DFT results

1. an extra Mo atom in borosilicate glass with four B to 15 Si, charge +1, mean over cells' lowest sites: DFT-r2SCAN (remark: the glass is a bond-switching model) Bader charge of Mo 0.88 e, N↑ − N↓ 5 μ_B
2. In-Ga-Zn oxide (amorphous, 2:1:1 metal atomic ratio), O atom (bonded to 3 In and 1 Ga; to 4 In without the defect; 2.92 Å from the defect) at an O vacancy holding one H (charge +1; as H on metal; the missing O was bonded to 1 In, 1 Ga and 1 Zn; nearest metals Zn at 1.7 Å, In at 2.1 Å, Ga at 2.5 Å, Ga at 3.0 Å and Zn at 3.6 Å): HSE06 on r2SCAN geometries (remark: such values missed their lab check; a learned potential made the glass; includes a lasting rearrangement of the glass) C_Q(¹⁷O) 3.80 MHz
3. non-crystalline In-Ga oxide of metal composition In:Ga = 1:5, Ga atom (bonded to 4 O at 1.82 to 1.88 Å) (the highest in coupling of 3 such), sample 1, generated by quenching, no defect introduced: LAK on r2SCAN geometries (remark: such values missed their lab check; a learned potential made the glass) C_Q (e²qQ/h) of ⁷¹Ga -9.1 MHz
4. ion-pair production in the gas phase (e + GeH₂(AsH₃) → GeH(AsH₃)⁺ + H⁻ + e): r2SCAN-D4//ωB97X-D3(BJ) (remark: not checked against measurements) Eth (thermochemical, 0 K) 9.10 eV
5. amorphous Al₂O₃ with 7.2 OH/nm², reaction OH* + CF3COOH → O2CCF3* + H2O, 1.11 nm² slab cell, gas phase at 10 Pa: transition-state theory on ωB97M-V//r2SCAN+rVV10 (remark: r2SCAN+rVV10 missed its lab check on sticking probabilities; no saddle was found; one patch of a glass that a learned potential made; the slab has a lower form; with estimated vibrations) log10(r_net / s⁻¹) per site at 150 °C, competing reactions neglected 2.4, log10(r_net / s⁻¹) per site at 250 °C, competing reactions neglected 2.3, log10(r_net / s⁻¹) per site at 350 °C, competing reactions neglected 2.2, log10(r_net / s⁻¹) per site at 450 °C, competing reactions neglected 2.1
6. the gas-phase reaction BeH2 → BeH + H: CCSD(T)//PBE0-D3(BJ) (remark: not checked against measurements) bond dissociation enthalpy at 298 K 393.0 kJ mol⁻¹
7. (001)-oriented TiO₂/SnO₂ superlattice in the rutile structure, 3 and 1 cation planes in turn, stress-free, space group Imma: DFT-PBEsol (remark: not checked against measurements) softest optical mode frequency at Γ (24 atoms per cell, LO-TO splitting not included) 53 cm-1, highest Γ-point optical phonon frequency (24-atom cell, without LO-TO splitting) 784 cm-1
8. gaseous TiCp(OH), name: (cyclopentadienyl)(hydroxo)titanium: ωB97X-D3(BJ) ZPVE 2.630 eV
9. SiO2 on Si(001) (model 3), Si dangling bond (backed by three Si, a centre of the Pb family) with N in place of the Si (charge 0; 1.1 Å into the Si from the interface; nearest its centre are N at 0.0 Å, Si at 1.8 Å and Si at 1.8 Å) in a stack: PBEsol on HSE06 geometries (remark: atoms' shifts narrowly missed their lab check; one small model of the interface) average initial-state O 1s BE shift due to the defect for 2 atoms 4.1 Å from its center -0.06 eV, defect-induced Si 2p BE shift in the initial-state approximation (one atom, 4.2 Å from the defect center) -0.06 eV
10. amorphous TiO2 with 4.1 OH per nm², reaction HfCpCl3 → Hf(C5H5)Cl2* + Cl* (HfCpCl3 = trichloro(cyclopentadienyl)hafnium), 1.46 nm² cell: r2SCAN+rVV10 (remark: this method missed its lab check on barriers; one patch of a glass that a learned potential made; the saddle may be that of another motion) activation barrier from the adsorbed state 0.39 eV, transition-state energy relative to the separated reactants -1.43 eV
11. bare (100) face of TiN, reaction [C4H7O]* + MoOCl4 → Cl* + [C4H7O]MoOCl3* at a full inhibitor layer of butanal (bound by butanal → C4H7O* + ½ H2; 5.6 per nm²), supercell area of 1.78 nm²: r2SCAN+rVV10 (remark: not checked against measurements) ΔEr for forming the adsorbed products from the non-interacting reactants -1.27 eV
12. Al₃Ti in I4/mmm, Cl at an interstitial site (Clᵢ), Strukturbericht D0_22: r2SCAN + defect scattering theory (remark: not checked against measurements; a host atom left its site as it relaxed) direction-averaged residual resistivity per atomic percent in the dilute limit 17.2 μΩ cm per at.%, a-axis residual resistivity per atomic percent in the dilute limit 15.6 μΩ cm per at.%, c-axis residual resistivity per atomic percent in the dilute limit 20.5 μΩ cm per at.%
13. the gas-phase silylation Ta(CH3)3Cl2 + SiH4 → Ta(SiH3)(CH3)2Cl2 + CH4: ωB97X-D3(BJ) entropy change of the reaction at 298 K and 1 bar 9.5 J/(mol K), ZPE contribution to the enthalpy of reaction 6.2 kJ mol⁻¹
14. a-InGaZnO₄ model prepared by cooling at 3 K/ps, O atom (bonded to 1 In, 1 Ga and 1 Zn at 1.87 to 2.15 Å), sample 3, generated by quenching, no defect introduced: DFT-r2SCAN (remark: such values missed their lab check; a learned potential made the glass) C_Q(¹⁷O) 5.33 MHz, quadrupolar asymmetry 0.45
15. hexagonal La₂O₃, oxygen divacancy (VO–VO), charge +1, spin 1/2, on the O site with 6 La at a mean 2.73 Å and the O site with 4 La at a mean 2.39 Å, about Cs symmetry, nucleus: La with 6 O at 2.35 to 2.62 Å, 4.02 Å from the atom with the most spin: DFT-HSE06 spin-up minus spin-down electron count in the atom's Voronoi cell 0.136 electrons, s-projected spin magnetization within the atom's PAW sphere 0.003 electrons, l = 1 component of the spin population in the atom's PAW sphere 0.005 electrons, d-projected spin magnetization within the atom's PAW sphere 0.043 electrons, f component of the site's PAW-sphere spin magnetisation 0.004 electrons
16. gas-phase ion-pair formation e⁻ + BMe2(OSiH3) → BMe2⁺ + SiH3O⁻ + e⁻: CCSD(T)//ωB97X-D3(BJ) (remark: not checked against measurements) Eth (thermochemical, 0 K) 9.29 eV
17. a-HfO₂/a-InGa₃Zn₂O₈ interface with a nearby oxygen vacancy, 6.3 Å into the amorphous InGa3Zn2O8 from interface 2, total charge +1, reaction: H in the O vacancy → the vacancy + H on a nearby anion: HSE06 + transition-state theory with a kT/h prefactor (remark: one path at one site in one model; not checked against measurements) base-10 logarithm of the zero-point-corrected forward rate in s⁻¹ at 125 °C -2.8, base-10 logarithm of the zero-point-corrected forward rate in s⁻¹ at 400 °C 3.8, log10 of the ZPE-corrected reverse rate constant in s⁻¹ at 125 °C -10.2, log10 of the ZPE-corrected reverse rate constant in s⁻¹ at 400 °C -0.5
18. α-cristobalite SiO₂(101) surface with 4.9 single silanol groups/nm², reaction O-SiH3* + H → O-SiH2* + H2 (hydrogen abstraction by a radical; following O-H* + SiH3(NiPr2) → O-SiH3* + HNiPr2; the grafted Si is bonded to one O of the surface), simulation cell of area 1.63 nm²: rev-vdW-DF2//r2SCAN+rVV10 (remark: not checked against measurements) activation energy from the adsorbed state 0.00 eV, transition-state energy relative to the separated reactants -0.09 eV, reverse activation energy relative to the adsorbed products 0.72 eV, overall ΔE‡ including the desorption step (greatest rise from any state to any that follows it) 0.07 eV
19. decomposition of adsorbed CH₂OH to adsorbed CH₂ and adsorbed OH on the Pt(111) surface: r2SCAN+rVV10//rev-vdW-DF2 (remark: not checked against measurements) surface reaction energy ΔE, each adsorbate in its own cell 0.42 eV
20. MoC in P-6m2, slip by 1/3[11-20] on (0001): DFT-r2SCAN length of the slip vector, b 2.912 Å
21. wurtzite ZnO in P6₃mc, N–N defect pair (NO–NO), lowest-energy configuration for each charge state: DD-r2SCAN (remark: the pair may not be bound; not checked against measurements) lowest principal elastic dipole moment at charge -2 and EF = Ev (positive sign: defect expands the lattice) 1.4 eV, intermediate principal value of the elastic dipole tensor (positive = expansive) for charge state -2, Fermi level at the VBM 2.3 eV, highest principal component of the elastic dipole tensor, P_max (charge state -2, Fermi level at the valence band maximum, positive for expansion of the host) 2.8 eV
22. isolated neutral Ba–Hf diatomic system, most stable electronic state found within the spin-unrestricted approach: scalar-relativistic ωB97M-V (remark: unlike r2SCAN's) N↑ − N↓ at 0.6 Å separation 2, N↑ − N↓ at 0.7 Å separation 2, N↑ − N↓ at 2 Å separation 0.00, N↑ − N↓ at 2.2 Å separation 0.00, N↑ − N↓ at 2.4 Å separation 0.00, N↑ − N↓ at 2.6 Å separation 0.00
23. AsBr⁻ formation by electron attachment to gas-phase AsBr₂ with loss of a neutral bromine atom: r2SCAN-D4//ωB97X-D3(BJ) (remark: not checked against measurements) Eth (thermochemical, 0 K) 1.40 eV
24. the aqueous cleavage of the Si-O bond of SiF3-OSi(OH)2F (a cluster model of SiO2) by HF with H3O⁺, 3 further explicit waters, etchant at 1 mol/L, its parts already together, associative path: ωB97M-V/C-PCM//B3LYP-D4 (remark: this method missed its lab check) relative Gibbs energy of the pre-reactive complex (25 °C, separated reactants as zero) 36.4 kJ mol⁻¹, ΔG at 25 °C from the separated reactants to the first transition state (Si–F bond formation with hydrogen transfer) 61.9 kJ mol⁻¹, free-energy difference at 25 °C (first intermediate, an adduct, minus separated reactants) 39.3 kJ mol⁻¹, ΔG(separated reactants → transition state 2) for forming the Si–O bond at 25 °C 62.6 kJ mol⁻¹, G_rel of intermediate 2 (adduct, 25 °C, reference: reactants at infinite separation) 54.9 kJ mol⁻¹, Gibbs free energy of the third intermediate (adduct) relative to the separated reactants at 25 °C 44.4 kJ mol⁻¹